Computed values

At the r2SCAN-D4//ωB97X-D3(BJ) level, the gas-phase dissociative electron attachment e⁻ + PhEt → CH2Ph + CH3⁻ (parent molecule: ethylbenzene) (remark: not checked against measurements) shows a thermochemical threshold energy at 0 K of 3.02 eV.

At the harmonic transition-state theory on r2SCAN+rVV10//rev-vdW-DF2 level, the reaction CH3NC* → CH2NC* + H* on Ni(111) (remark: the same calculation in rev-vdW-DF2 missed its lab check on barriers) shows a log10 of the forward rate constant in s⁻¹ (200 °C) of 1.3, a log10 of the forward rate constant in s⁻¹ (300 °C) of 3.0, a log10 of the forward rate constant in s⁻¹ (400 °C) of 4.2 and a log10 of the backward rate constant in s⁻¹ (300 °C, per site at unit coverages) of 6.7.

According to B2GP-PLYP-D3(BJ)//ωB97X-D3(BJ), Cl⁻ formation from gaseous MoClI by electron-induced ion-pair dissociation, leaving MoI⁺ (remark: not checked against measurements) has a thermochemical threshold energy at 0 K of 8.10 eV.

According to r2SCAN+rVV10, the reaction In* + 3 F* + 2 Ga(NMe2)3(g) → In vacancy + InF(NMe2)2(g) + 2 GaF(NMe2)2(g) at a top In atom (originally bonded to 3 O and 3 F) on fluorinated In2O3(111) surface of the bixbyite phase at a F coverage of 3.4 nm⁻² (cell area 1.78 nm²) (remark: this method missed its lab check on which materials etch) has an overall reaction energy per atom removed of 6.14 eV.

At the r2SCAN+rVV10 level, the reaction Cl* + H* → HCl(g) (recombinative desorption) with one atom from each of two neighbouring top atoms that aren't dimerised (SiH-Cl and SiH-H) on 2×1-reconstructed Si(001), otherwise H-terminated (surface supercell of 2.36 nm²) (remark: not checked against measurements) shows a reaction energy (to the separated products) of 0.94 eV, a reaction energy (to the adsorbed products, before desorption) of 0.80 eV and a desorption energy of the gaseous product of 0.13 eV.

According to r2SCAN+rVV10, Ca-Zr co-doped h-BN-like AlN (12.5% Ca, 12.5% Zr of cation sites), constrained to be planar (stress-free, Al36Ca6Zr6N48 SQS supercell, one configuration) has a volume per cation site of 22.23 Å³ and a c/a ratio of 1.274.

According to r2SCAN+rVV10, a free-standing θ-Al2O3(001) slab (C2/m) with 6 cation layers (Miller indices referred to a 11.8 × 2.9 × 5.6 Å cell, under +2% biaxial strain, clean surfaces) (remark: not checked against measurements) has an effective coordination number in cation layer 1 (counted from the surface, mean of both faces) of 3.6, an effective coordination number in cation layer 2 (counted from the surface, mean of both faces) of 4.5 and an effective coordination number in cation layer 3 (counted from the surface, mean of both faces) of 4.8.

At the r2SCAN+rVV10 level, zinc blende GaN with As on 8.33% of the anion sites (Ga48N44As4 periodic cell, no epitaxial constraint, relaxed lattice) shows a mean Bader charge of Ga of 1.58 e, a mean Bader charge of N of -1.64 e and a mean Bader charge of As of -0.96 e.